Q: What does DFT (r2SCAN) give for Ca2TeO5 in C2/c?
A: The hole mass (along b) is 1.0 m_e, the hole mass (at 6° from the normal to the bc plane) is 1.8 m_e and the hole mass (at 6° from c) is 9.6 m_e.

Q: What does DFT (r2SCAN) give for Y3PS6 in Cmc21?
A: The hole mass (along c) is 0.54 m_e, the hole mass (along a) is 2.4 m_e and the hole mass (along b) is 9.0 m_e.

Task: estimate the DFT (r2SCAN) result for aphthitalite (tripotassium sodium disulfate).
Answer: hole mass (in the ab plane) 8.3 m_e and hole mass (along c) 5.5 m_e

Task: estimate the r2SCAN+rVV10 result for Hg2SnS2Br2 in P21/c.
Answer: hole mass (along b) 1.2 m_e, hole mass (at 15° from the normal to the bc plane) 1.9 m_e and hole mass (at 15° from c) 3.7 m_e

Q: What does DFT (r2SCAN) give for NaMn(CN)3 in R-3?
A: The hole mass (in the ab plane) is 3.1 m_e and the hole mass (along c) is 1.9 m_e.

Q: What does DFT (r2SCAN) give for Ag2Zn3F8 in C2/m?
A: The hole mass (at 17° from [101]) is 2.2 m_e and the hole mass (along b) is 13 m_e.

Task: estimate the r2SCAN+rVV10 result for La3AlTe6 in Cmc21.
Answer: hole mass (along a) 0.35 m_e, hole mass (along c) 1.2 m_e and hole mass (along b) 4.3 m_e

Q: What does r2SCAN+U give for Ca4Mn3AlO10 in Pm?
A: The hole mass (along b) is 0.97 m_e, the hole mass (at 2° from a) is 3.1 m_e and the hole mass (at 2° from the normal to the ab plane) is 7.5 m_e.

Q: What does r2SCAN+rVV10 give for C4H12AlF5N10 in Fdd2?
A: The hole mass (along c) is 4.5 m_e, the hole mass (along a) is 8.7 m_e and the hole mass (along b) is 29 m_e.

Q: What does DFT (r2SCAN) give for MgCd(NO2)4·2H2O in C2/c?
A: The hole mass (along c) is 3.5 m_e.

Q: What does r2SCAN+U give for MnAl2WO8 in Cmmm?
A: The hole mass (along a) is 1.4 m_e, the hole mass (along b) is 2.0 m_e and the hole mass (along c) is 2.7 m_e.

Task: estimate the r2SCAN+U result for Ba3Al2UO8 in P-3m1.
Answer: hole mass (in the ab plane) 4.6 m_e

Task: estimate the r2SCAN+rVV10 result for Tl2Ag2PuSe4 in C2/m.
Answer: hole mass (along b) 0.91 m_e, hole mass (at 22° from [101]) 1.1 m_e and hole mass (at 16° from [10−1]) 5.0 m_e

Task: estimate the r2SCAN+rVV10 result for C5H12BaCl2O11P2 in C2/m.
Answer: hole mass (at 5° from the normal to the ab plane) 47 m_e

Task: estimate the DFT (r2SCAN) result for NaTaSb2O8 in Cmmm.
Answer: hole mass (along b) 2.0 m_e, hole mass (along a) 2.4 m_e and hole mass (along c) 2.8 m_e

Task: estimate the r2SCAN+rVV10 result for C13H12F3N5 in P-1.
Answer: hole mass (at 18° from [1−1−1]) 0.81 m_e and hole mass (at 20° from the normal to the ac plane) 4.3 m_e

Q: What does r2SCAN+U+rVV10 give for Ti2VCl6 in C2/m?
A: The hole mass (along b) is 6.5 m_e.

Task: estimate the r2SCAN+rVV10 result for C12H10Br2O6 in P21/c.
Answer: hole mass (along c) 2.1 m_e, hole mass (along b) 13 m_e and hole mass (normal to the bc plane) 43 m_e

Q: What does DFT (r2SCAN) give for MgZn3F8 in Cm?
A: The hole mass (along c) is 2.1 m_e and the hole mass (along b) is 4.3 m_e.

Task: estimate the DFT (r2SCAN) result for TaO(AsO4) in P4/n.
Answer: hole mass (in the ab plane) 6.4 m_e and hole mass (along c) 2.3 m_e

Task: estimate the r2SCAN+rVV10 result for RbNaLiAs in R3m.
Answer: hole mass (in the ab plane) 0.74 m_e and hole mass (along c) 24 m_e

Q: What does r2SCAN+rVV10 give for C10H14Cl2N10O in P2/c?
A: The hole mass (along a) is 3.4 m_e and the hole mass (along b) is 4.4 m_e.

Q: What does r2SCAN+U+rVV10 give for KMnBr5 in P-1?
A: The hole mass (along [1−10]) is 1.1 m_e, the hole mass (at 16° from [11−1]) is 7.2 m_e and the hole mass (at 10° from c) is 23 m_e.

Q: What does r2SCAN+rVV10 give for RbAgCdCl4 in P21/m?
A: The hole mass (along b) is 0.86 m_e and the hole mass (along c) is 36 m_e.

Task: estimate the r2SCAN+U+rVV10 result for tungsten pentafluoride (WF5) in C2/c.
Answer: hole mass (at 4° from c) 3.4 m_e, hole mass (along b) 12 m_e and hole mass (at 4° from the normal to the bc plane) 32 m_e

Task: estimate the r2SCAN+rVV10 result for Sr(ClO4)2·9H2O in Cmcm.
Answer: hole mass (along a) 13 m_e, hole mass (along b) 24 m_e and hole mass (along c) 24 m_e

Q: What does DFT (r2SCAN) give for SrFeN3 in Cmcm?
A: The hole mass (along c) is 1.4 m_e, the hole mass (along a) is 1.8 m_e and the hole mass (along b) is 5.4 m_e.

Task: estimate the r2SCAN+U result for K2Fe(HPO4)(H2PO4)F2 in P21.
Answer: hole mass (along b) 3.5 m_e, hole mass (at 8° from a) 5.3 m_e and hole mass (at 8° from the normal to the ab plane) 29 m_e

Task: estimate the DFT (r2SCAN) result for sodium hexachlororhodate(III) (Na3RhCl6) in P-31c.
Answer: hole mass (in the ab plane) 7.4 m_e and hole mass (along c) 7.0 m_e

Q: What does r2SCAN+rVV10 give for K2PdTeSe in Imm2?
A: The hole mass (along c) is 0.37 m_e, the hole mass (along a) is 1.2 m_e and the hole mass (along b) is 29 m_e.

Q: What does r2SCAN+rVV10 give for Cs4HfTe4 in I-42m?
A: The hole mass (in the ab plane) is 4.1 m_e and the hole mass (along c) is 2.2 m_e.

Task: estimate the DFT (r2SCAN) result for LiB5O7(OH)2 in P21/c.
Answer: hole mass (along b) 7.7 m_e and hole mass (at 2° from the normal to the bc plane) 20 m_e